Within r2SCAN, an O atom (of a hydroxyl; neighbours Zn at 1.99 Å (which has 4 O), In at 2.20 Å (6 O), In at 2.27 Å (6 O); H at 1.023 Å; 1.02 Å from the defect) at interstitial H (charge -1; as a hydroxyl; nearest metals Zn at 2.0 Å, In at 2.4 Å, In at 2.7 Å, In at 2.7 Å and In at 3.0 Å) in a-In-Zn-O (cation ratio In:Zn = 1:1) (remark: not checked against measurements; a learned potential made the glass; metals trap two of the electrons, and in HSE06 such forms are almost never as stable as charge +1; without the cell's charged background, about 0.2 eV higher per unit of positive charge; with the core hole its sign may differ) is found to have an O 1s binding energy shift in the initial-state approximation, relative to the O mean in the pristine film of 0.00 eV and an initial-state O 1s core-level binding energy shift relative to the same atom in the defect-free structure of 0.51 eV.
The reaction N-H* + Ru(tmm)(CO)3 → N-Ru(CO)3(tmm·H)* (Ru(tmm)(CO)3 = tricarbonyl(trimethylenemethane)ruthenium) at a full inhibitor layer of benzenethiol (bound by PhSH + NH2* → C6H5S* + NH3; 3.4 per nm²), less one molecule per cell, on amorphous Si3N4 with surface densities of 4.3 NH2 and 4.3 NH per nm² (supercell area of 1.16 nm²) was studied in r²SCAN+rVV10 (remark: not checked against measurements; its edge-sharing tetrahedra may be unusually reactive; one patch of a glass that a learned potential made; the slab has a lower form), where its apparent barrier (transition state vs. separated reactants) equals 0.89 eV, its transition-state energy relative to the adsorbed state equals 1.41 eV, its change in transition-state energy on inhibition, inhibited minus uninhibited, most favourable site on each surface equals 0.52 eV and its energy of the adsorbed products relative to the separated reactants equals 0.16 eV.
gaseous [SnF4]2 was studied in PBE0-D3(BJ), where its shortest Sn–F bond distance between the central atom and a ligand equals 1.876 Å, its maximum centre–ligand Sn–F bond distance equals 2.155 Å, its IAO charge on the central Sn equals 2.21 e, its central-atom Sn charge from Bader charge analysis equals 2.76 e and its through-space distance between the two central atoms equals 3.407 Å.
Within PBEsol, Sn-doped tetragonal HfO2 (P42/nmc) with 37.5% of the cation sites substituted (zero stress, one Hf20Sn12O64 special quasirandom structure (SQS)) (remark: the same calculation in r2SCAN+rVV10 missed its lab check; the tetragonal cell is distorted, and is tetragonal only on average; linear only in small fields) is found to have a one third of the trace of the static dielectric tensor at fixed strain of 35.5, a smallest principal component of the clamped static dielectric tensor of 17.4, an intermediate principal value of the clamped static dielectric tensor of 41.7 and a maximum principal value of the clamped static dielectric tensor (constant strain) of 47.5.
the I2 stacking fault on (0001) in a random hcp Ru0.833W0.167 alloy (without segregation) was studied in RPBE on r²SCAN geometries (remark: the same calculation in r2SCAN missed its lab check), where its fault energy equals 453 mJ/m².
Ru(0001) with one top-layer Ru atom replaced by Ti was studied in rev-vdW-DF2 (remark: this method missed its lab check on pure metals), where its Ti_Ru defect formation energy with chemical potentials from solid Ti and solid Ru equals -1.46 eV and its energy of segregation from the corresponding site 4.2 Å deep to this site (negative if favorable) equals -0.49 eV.
Within HSE06 on r²SCAN+rVV10 geometries, Lu/Ta-codoped Hf0.5Zr0.5O2 in the antipolar Pbca phase, 6.25 cation% Lu and 6.25 cation% Ta (zero stress, one Hf14Zr14Lu2Ta2O64 special quasirandom structure (SQS)) (remark: not checked against measurements) is found to have a relative energy with respect to the ferroelectric Pca2_1 phase of -10.5 meV per formula unit.
Within r2SCAN, a Ga atom (neighbours O at 1.91, 1.92, 2.11 and 2.17 Å; H at 1.54 Å; nearest metal Ga at 2.83 Å; 1.54 Å from the defect) at an O vacancy holding one H (charge -1; as H on metal; the missing O was bonded to 3 Ga; nearest metals Ga at 1.4 Å, Ga at 1.6 Å, Ga at 2.2 Å, Ga at 3.4 Å and Zn at 3.4 Å) in a-Ga-Zn-O (cation ratio Ga:Zn = 2:1) (remark: not checked against measurements; a learned potential made the glass; metals trap two of the electrons, and in HSE06 such forms are almost never as stable as charge +1; without the cell's charged background, about 0.2 eV higher per unit of positive charge; with the core hole its sign may differ) is found to have a Ga 1s binding energy shift in the initial-state approximation, relative to the Ga mean in the pristine film of 0.20 eV and an initial-state Ga 1s core-level binding energy shift relative to the same atom in the defect-free structure of -0.55 eV.